First-principles data

Task: estimate the r²SCAN molecular dynamics result for the recoil ejection of SiCl3 from the surface of bare p(2×2) buckled-dimer (100) surface of silicon modified by adding 13.5 chlorine atoms per square nanometer (COM kick to SiCl3 along the outward normal, 1 Si-Si bond to slab, group's Si at depth 1.88 Å from topmost atom, A_cell = 1.18 nm², T = 0 K) (remark: not checked against measurements).
Answer: est. post-escape outward K.E. of Si2Cl5 (recoil energy 3.634 eV) 0.16 eV and est. post-escape outward K.E. of Si2Cl5 (recoil energy 4.048 eV) 0.61 eV